hybrid DFT (HSE06) run on w-aluminium nitride, Zn_Al–Zn_Al complex, charge +1, spin 3/2, about Cs symmetry, nucleus: Al with 4 N at 1.88 to 1.89 Å, 3.73 Å from the atom with the most spin, mean of 2 alike (remark: rough, as it's sensitive to the k-mesh; the isotropic part lacks core polarization) finished: isotropic ²⁷Al HFCC = -6.55 MHz, ²⁷Al dipolar hyperfine coupling b (A∥ = a_iso + 2b) = 0.64 MHz